Simulation summary

Compound & Space group & Method & Result \\
\hline
ordered Ba0.5Sr0.5Si2 & P6/mmm & r2SCAN & median-to-maximum ratio of the plasma frequencies along the three principal axes 1 \\
KNaLi12S7 & P4/nmm & r²SCAN+rVV10 & crystal density 1.79 g/cm^3; signed distance to the hull of all other phases (positive above) 5 meV/atom; E_coh 3.53 eV/atom \\